Simulation summary

According to GGA-PBEsol, Sr3AsBr3 in Pm-3m, No. 221 has a directional harmonic mean hole mass ⟨1/m_h*⟩⁻¹ of 0.334 mₑ, a Hill shear modulus of 20.16 GPa, a VRH Young's modulus of 50.14 GPa, an elastic modulus C11 of 80.87 GPa and an elastic modulus C12 of 8.47 GPa. At the r2SCAN meta-GGA level, InNi2Fe2 in R-3m, No. 166 shows a magnetization M of 1.36 μB per atom. At the r2SCAN meta-GGA level, Si2S3O in C2, No. 5 ((010) plane strained biaxially by +3%, remaining dimensions unchanged) (remark: without LO-TO splitting) shows a highest optical phonon frequency at Γ of 948 cm^-1. At the GGA-PBEsol level, Ca3AsIBr2 in P4/mmm shows an elastic modulus C13 of 11.95 GPa, an elastic modulus C33 of 91.77 GPa, an elastic modulus C44 of 17.07 GPa, a Poisson's ratio (Hill) of 0.238, a speed of sound (longitudinal, polycrystalline) of 4.190 km s⁻¹ and a transverse elastic wave velocity in the polycrystal of 2.457 km s⁻¹. At the PET-OMat-S (machine-learned potential) level, SnCrO2 in P6_3/mmc, No. 194 (biaxially strained by +1.5% in the (11-20) plane) shows a lowest zone-centre optic mode frequency (negative when imaginary) of 39.63 cm^-1. According to GGA-PBEsol, AlMoTi2 in Fm-3m, No. 225 (remark: without LO-TO splitting) has a highest optical phonon frequency at Γ of 339 cm^-1. According to MS1, Al3PdTi2 in R-3m, No. 166 (using the Zr2PdAl3 cell parameters) has a magnetization M of 0.42 μB per atom. At the HSE06 hybrid DFT level, Ruddlesden-Popper strontium orthotitanate in I4/mmm, No. 139 ([001], [110] shear strain component = +2.25%) shows a theoretical direct gap E_g,dir of 3.647 eV. At the r2SCAN meta-GGA level, GeSi7 in Pmm2 shows a Hill shear modulus of 67.84 GPa, a VRH Young's modulus of 164.2 GPa, a Poisson's ratio (Hill) of 0.210, a theoretical Vickers hardness (H_v, empirical model) of 10.24 GPa and a speed of sound (longitudinal, polycrystalline) of 8.212 km s⁻¹. According to GGA-PBEsol, Ga2In2PSb3 in P3m1, No. 156 (+1.6% [0001] uniaxial strain, lateral dimensions fixed) has a total energy per atom referenced to zero strain of 2.451 meV/atom and a longitudinal stress in uniaxial tension (+) or compression (−) of 1.644 GPa. According to rev-vdW-DF2, Hf2NbAl in P4/mmm has an E_form of -0.20 eV atom⁻¹. At the SOGGA11-X level, Al4PAs3 in Pmm2, No. 25 (uniaxial [001] strain of -4.5%) shows a theoretical bandgap energy of 3.47 eV. According to DFT-LDA, InGa3P2As2 in P3m1 (at 2 GPa) has an average volume per atom of 21.5 Å3/atom. At the PET-MAD-S 1.6 (machine-learned potential) level, Ga2In2NSb3 in Cm, No. 8 (at 3 GPa) shows an average volume per atom of 25.0 Å3/atom. According to r2SCAN meta-GGA, Bi4As2Se3S in Cm, No. 8 (remark: doubtful) has an electron band mass of 0.19 mₑ. According to PET-OMat-S (machine-learned potential), Mo3WC4 in Cm has a Hill shear modulus of 98.57 GPa, a VRH Young's modulus of 250.4 GPa, a Γ-point frequency of the computational cell's topmost phonon branch of 620.8 cm^-1, a mixing enthalpy with respect to Cmcm WC and Cmcm MoC of -5.594 meV/atom, a Poisson's ratio (Hill) of 0.270 and a speed of sound (longitudinal, polycrystalline) of 5.744 km s⁻¹. According to r2SCAN+D3(BJ), ZrHf2S4Se2 in P3m1, No. 156 has a directional harmonic mean hole mass ⟨1/m_h*⟩⁻¹ of 0.340 mₑ. According to PET-OMat-S (machine-learned potential), SnHfO4 in P-42_1m, No. 113 (superlattice period 2 + 2) has an average volume per atom of 12.7 Å3/atom. At the r2SCAN meta-GGA level, MgAs2O6 in C2/m, No. 12 (remark: doubtful: two programs disagree under PBEsol) shows a mean nearest-neighbour distance of 1.719 Å. At the GGA-PBEsol level, B2 InRh (biaxially strained by -0.8% in the (110) plane) shows a lowest zone-centre optic mode frequency (negative when imaginary) of 174.2 cm^-1. According to GGA-PBEsol, 2H-silicon carbide ((11-20) plane strained biaxially by +1.5%, remaining dimensions unchanged) has a total energy per atom referenced to zero strain of 7.432 meV/atom and an average in-plane stress (tensile positive) of 8.253 GPa. According to DFT-LDA, Al5InSb6 in P3m1, No. 156 (remark: doubtful: it includes the strain energy of another functional's geometry) has an E_form of -0.11 eV atom⁻¹. According to PBEsol+U+SOC, VBaF6 in R-3m, No. 166 has a theoretical bandgap energy of 1.79 eV. According to PET-OMat-S (machine-learned potential), BiCdSbTe in R3m, No. 160 has a lowest zone-centre optic mode frequency (negative when imaginary) of 21.73 cm^-1.